NiAl3(010) slab (C2/m), 4.2 Å film by EAM (force field) => E_surf 1.43 J/m2
Cu2AlGaO4 (P-3m1), (11-20) surface, 5.9 Å film by PBE => E_surf 0.94 J/m2
Ga2AsBi(11-20) slab (R3m), 8.5 Å film by PBEsol => E_surf 0.43 J/m2
Hf2ZrC3(10-10) slab (P-3m1), 5.7 Å film by PBE (remark: doubtful: it includes the strain energy of another functional's geometry) => E_surf 3.85 J/m2
Cd3Zn2Se4Te(010) slab (Cm), 8.6 Å film by Stillinger-Weber (force field) => E_surf 0.78 J/m2
Pt2Mo-type VNi2(001) slab, 7.5 Å film by PBEsol => E_surf 3.08 J/m2
Sc2S3(010) slab (C2/m), 21.9 Å film by PET-OMat-S (machine-learned potential) => E_surf 0.45 J/m2
InSb(110) slab, 6.9 Å film by PET-OMat-S (machine-learned potential) => E_surf 0.36 J/m2